Simulation summary

According to r²SCAN with HSE06 band edges, a vacancy on the B sublattice (VB) in α-neodymium metaborate (Wyckoff position 4e at (0, 0.78, 0.25)) has an unpaired electron number in the q = +3 state of 0.00, an unpaired electron number in the q = +2 state of 1, an unpaired electron number in the q = +1 state of 0.00, an unpaired electron number in the q = -2 state of 1 and an unpaired electron number in the q = -3 state of 0.00.

According to r²SCAN+rVV10 with HSE06 band edges, antisite In on the Li sublattice (InLi) in beta-NaFeO2-type lithium indium diselenide has an unpaired electron number in the q = +2 state of 0.00, an unpaired electron number in the q = +1 state of 1 and an unpaired electron number in the q = 0 state of 0.00.